Simulation summary

Compound, Case, Functional, Remark, Donor level (1+/0) above Ev [eV], Donor level (1+/0) below Ec [eV]
alpha-quartz SiO2, "Ga_Si-Zr_Si complex, spin magnetic moments of 2 and 1 μB in charge states +1 and 0, respectively, metastable in charge state 0", HISS, it has rearranged away from the named sites; the same atoms are lower as another defect; this method missed its lab check, 1.12, 7.85